r2SCAN+D3(BJ) run on Ta2ReS5Se (Cm), sheet, 1 layer finished: cleaving energy = 0.47 J/m2